| Formula | Space group | System | Method | Remark | Result |
|---|---|---|---|---|---|
| Co1 P2 V1 (11-20) surface | P63/mmc | 6.6 Å film | PBE | doubtful | density of states within about 0.2 eV of the Fermi level 0.634 states/eV per atom |
| AuBr (gold monobromide) | - | bromine-site tellurium in a sheet, 25% Te | r²SCAN | doubtful: the cells may differ in a second way, such as a distortion that only some of them made, so their differences needn't come from the stated change | net spin moment of the cell 0.375 μB; largest spin moment on one atom 0.111 μB |